First-principles data

formula & symmetry & method & calculated widest gap in the density of states around E$_F$ [eV] & calculated highest occupied to lowest unoccupied eigenvalue gap [eV] & measured \\
\hline
Na$_2$ZnSn$_2$S$_6$ & #43 & HSE06 & 2.875 & 2.875 & band gap 2.71 eV (orthorhombic) \\